Computed values

## orthorhombic Cu2 Ge1 Ni3 (space group Cmmm, orthorhombic)
HSEsol results
calculated E_gap: 0.00 eV